First-principles data

[HSE06] Cu2ZnGe0.75Sn0.25S4 (I-42m, No. 121), randomly substituted solid solution: theoretical band gap = 1.50 eV
[r2SCAN] C40 tantalum digermanide: theoretical band gap = 0.00 eV; vs experiment: band gap = 0 eV (C40, a metal, no gap)
[HSE06] Lu0.25Bi0.75VO4 (I41/a), random alloy: theoretical band gap = 3.44 eV
[HSE06] Ba0.619Pb0.381TiO3 (P4mm), random alloy: theoretical band gap = 3.48 eV
[HSE06] Fe1.5Ga0.5O3 (R-3c), random alloy: theoretical band gap = 3.43 eV
[HSE06] HfxCr1−xO2 (x = 0.938) (P21/c, No. 14), randomly substituted solid solution: theoretical band gap = 2.74 eV
[HSE06] Sr0.333Ca2.667SiO (Pnma, No. 62), randomly substituted solid solution (remark: The cell didn't keep the structure that is given, since the atoms of one kind of site moved 0.18 Å together, so its values are those of a distorted form): theoretical band gap = 0.56 eV
[r2SCAN] CuFeSe2 (P-42m): theoretical band gap = 0.45 eV
[r2SCAN] BaAg5In (Pnma, No. 62): theoretical band gap = 0.00 eV
[HSE06] Cd0.5Zn0.5S (P63mc), random alloy: theoretical band gap = 2.69 eV
[HSE06] (BaxSr1−x)2CuO3 (x = 0.65) (Immm, No. 71), randomly substituted solid solution: theoretical band gap = 2.71 eV
[HSE06] Al3.778Bi0.222C3 (R-3m, No. 166), randomly substituted solid solution (remark: The cell didn't keep the structure that is given, since its atoms moved up to 1.0 Å from their sites, so its values are those of a distorted form): theoretical band gap = 1.38 eV
[r2SCAN] NiPtIrO6 (P-31c, No. 163): theoretical band gap = 0.00 eV
[HSE06] CaV0.875Sn0.125O3 (Pnma), random alloy: theoretical band gap = 1.93 eV
[HSE06] Gd1.5Y0.5Ti2O7 (Fd-3m), random alloy: theoretical band gap = 4.45 eV
[r2SCAN+rVV10] In(TeO3)Br (P21/c, No. 14): theoretical band gap = 3.44 eV